{"compound": "Ca2CoZn2", "space_group": "Immm, no. 71", "method": "DFT-LDA", "remark": "doubtful: the average over energy may be far from the value at the Fermi level itself, and can even change the other way", "density of states within about 0.2 eV of the Fermi level [states/eV per atom]": 0.683}
{"compound": "Li6UO6", "space_group": "R-3m", "system": "+1% biaxial strain in the (0001) plane", "method": "DFT (PBEsol)", "remark": "without LO-TO splitting", "highest zone-center phonon frequency [cm⁻¹]": 701}
{"compound": "Sc2TiO", "space_group": "P63/mmc", "system": "+2% biaxial strain in the (0001) plane", "method": "SevenNet-l3i5 (machine-learned potential)", "energy relative to the unstrained cell [meV/atom]": 6.257, "mean in-plane stress, positive in tension [GPa]": 2.987}
{"compound": "Pd5Cu3", "space_group": "P4/mmm, no. 123", "method": "rVV10", "density of states within about 0.2 eV of the Fermi level [states/eV per atom]": 1.093}